formula; system; functional; remark; result
InGaZnO₄ (amorphous); "O atom (bonded to 2 In and 1 Ga; 2.57 Å from the defect) at interstitial H (charge -1; as H on metal; nearest metals In at 1.9 Å, In at 2.0 Å, Ga at 3.2 Å, Ga at 3.3 Å and Ga at 3.4 Å)"; LAK on r2SCAN geometries; "such values missed their lab check; a learned potential made the glass; usually not the lowest form at this charge; includes a lasting rearrangement of the glass; the sign means little, as η is near 1"; quadrupole coupling C_Q of ¹⁷O -2.36 MHz
a-InGaZnO (In:Ga:Zn = 10:1:1); "O atom (bonded to 3 In and 1 Zn; 3.37 Å from the defect) at interstitial H (charge -1; as a hydroxyl; nearest metals In at 2.4 Å, In at 2.5 Å, In at 2.6 Å, In at 2.7 Å and In at 2.9 Å)"; HSE06 on r2SCAN geometries; "such values missed their lab check; a learned potential made the glass; the structure isn't a minimum in HSE06; it may ionize in a larger cell; metals trap two of the electrons, and in HSE06 such forms are almost never as stable as charge +1; includes a lasting rearrangement of the glass"; quadrupole coupling C_Q of ¹⁷O -1.89 MHz
indium zinc oxide (amorphous, 1 In per 3 Zn); "O atom (bonded to 2 In and 2 Zn; 2.94 Å from the defect) at interstitial H (charge -1; as H on metal; nearest metals Zn at 1.6 Å, Zn at 1.9 Å, In at 2.7 Å, Zn at 2.9 Å and Zn at 2.9 Å)"; r2SCAN; "such values missed their lab check; a learned potential made the glass; usually not the lowest form at this charge; includes a lasting rearrangement of the glass"; "quadrupole coupling C_Q of ¹⁷O 1.89 MHz; field-gradient asymmetry η 0.51"
amorphous In-Ga-Zn oxide (In:Ga:Zn = 1:1:2); "O atom (bonded to 2 In, 1 Ga and 1 Zn; 3.69 Å from the defect) at an O vacancy holding two H (charge +2; as one H on metal and a hydroxyl; the missing O was bonded to 3 In and 1 Zn; nearest metals Zn at 1.9 Å, In at 2.0 Å, In at 2.3 Å, In at 2.9 Å and Zn at 3.7 Å)"; LAK on r2SCAN geometries; "such values missed their lab check; a learned potential made the glass"; quadrupole coupling C_Q of ¹⁷O 3.01 MHz
amorphous In-Ga-Zn oxide (In:Ga:Zn = 2:1:2); "O atom (bonded to 1 Ga and 3 Zn; 2.95 Å from the defect) at interstitial H (charge -1; as H on metal; nearest metals Zn at 1.6 Å, In at 2.1 Å, Zn at 2.5 Å, Ga at 2.5 Å and Zn at 3.2 Å)"; HSE06 on r2SCAN geometries; "such values missed their lab check; a learned potential made the glass; usually not the lowest form at this charge; includes a lasting rearrangement of the glass"; quadrupole coupling C_Q of ¹⁷O -2.39 MHz
amorphous In-Ga oxide (In:Ga = 3:1); "O atom (bonded to 3 In; to 4 In without the defect; 3.30 Å from the defect) at an O vacancy (charge 0; the missing O was bonded to 2 In and 1 Ga; nearest metals Ga at 1.6 Å, In at 2.2 Å, In at 2.6 Å, Ga at 3.0 Å and In at 3.6 Å)"; LAK on r2SCAN geometries; "such values missed their lab check; a learned potential made the glass"; quadrupole coupling C_Q of ¹⁷O 3.03 MHz
amorphous Ga2O3; "O atom (bonded to 3 Ga; 2.70 Å from the defect) at an O vacancy (charge 0; the missing O was bonded to 3 Ga; nearest metals Ga at 1.1 Å, Ga at 1.7 Å, Ga at 2.6 Å, Ga at 3.1 Å and Ga at 3.5 Å)"; r2SCAN; "such values missed their lab check; a learned potential made the glass"; "quadrupole coupling C_Q of ¹⁷O 5.77 MHz; field-gradient asymmetry η 0.30"
gallium zinc oxide (amorphous, 5 Ga per 1 Zn); "O atom (bonded to 2 Ga and 1 Zn; 3.08 Å from the defect) at an O vacancy holding two H (charge 0; as two H on metals; the missing O was bonded to 2 Ga and 2 Zn; nearest metals Zn at 1.8 Å, Ga at 2.0 Å, Ga at 2.1 Å, Zn at 2.3 Å and Ga at 3.3 Å)"; LAK on r2SCAN geometries; "such values missed their lab check; a learned potential made the glass"; quadrupole coupling C_Q of ¹⁷O 5.41 MHz
gallium zinc oxide (amorphous, 1 Ga per 2 Zn); "O atom (bonded to 1 Ga and 2 Zn; 2.75 Å from the defect) at an O vacancy (charge 0; the missing O was bonded to 4 Zn; nearest metals Zn at 1.5 Å, Zn at 1.5 Å, Zn at 1.8 Å, Ga at 2.9 Å and Zn at 3.0 Å)"; r2SCAN; "such values missed their lab check; a learned potential made the glass"; "quadrupole coupling C_Q of ¹⁷O 4.89 MHz; field-gradient asymmetry η 0.62"
amorphous In-Ga oxide (In:Ga = 1:5); O atom (bonded to 3 Ga at 1.82 to 2.32 Å), defect-free, quenched sample 2; r2SCAN with semicore states; "such values missed their lab check; a learned potential made the glass"; quadrupole coupling C_Q of ¹⁷O 5.03 MHz
a-InGaZnO (In:Ga:Zn = 2:1:1); O atom (bonded to 1 In, 1 Ga and 1 Zn at 1.83 to 2.17 Å), defect-free, quenched sample 7; r2SCAN; "such values missed their lab check; a learned potential made the glass"; "quadrupole coupling C_Q of ¹⁷O 5.05 MHz; field-gradient asymmetry η 0.39"
a-InGaZnO (In:Ga:Zn = 1:4:1); "O atom (bonded to 2 In and 2 Ga; to 2 In and 1 Ga without the defect; 3.16 Å from the defect) at an O vacancy holding two H (charge +2; as one H on metal and a hydroxyl; the missing O was bonded to 3 Ga; nearest metals Ga at 1.8 Å, Ga at 2.4 Å, Ga at 2.8 Å, Ga at 2.9 Å and Ga at 3.1 Å)"; r2SCAN; "such values missed their lab check; a learned potential made the glass"; "quadrupole coupling C_Q of ¹⁷O 4.29 MHz; field-gradient asymmetry η 0.17"
a-InGaZnO (In:Ga:Zn = 1:1:4); "O atom (bonded to 1 In, 1 Ga and 1 Zn; 1.59 Å from the defect) at interstitial H (charge +1; as a hydroxyl; nearest metals Zn at 2.5 Å, In at 2.6 Å, Ga at 2.7 Å, In at 2.8 Å and Zn at 2.9 Å)"; LAK on r2SCAN geometries; "such values missed their lab check; a learned potential made the glass"; quadrupole coupling C_Q of ¹⁷O -3.22 MHz
amorphous In-Zn oxide (In:Zn = 2:1); O atom (bonded to 1 In and 3 Zn at 1.93 to 2.22 Å), defect-free, quenched sample 1; r2SCAN; "such values missed their lab check; a learned potential made the glass"; "quadrupole coupling C_Q of ¹⁷O -2.46 MHz; field-gradient asymmetry η 0.39"
In₂O₃ (amorphous); O atom (bonded to 4 In at 2.15 to 2.38 Å), defect-free, quenched sample 4; LAK on r2SCAN geometries; "such values missed their lab check; a learned potential made the glass"; quadrupole coupling C_Q of ¹⁷O -2.69 MHz
a-InGaZnO (In:Ga:Zn = 3:1:2); O atom (bonded to 2 In and 1 Ga at 1.83 to 2.15 Å), defect-free, quenched sample 4; LAK on r2SCAN geometries; "such values missed their lab check; a learned potential made the glass"; quadrupole coupling C_Q of ¹⁷O 5.08 MHz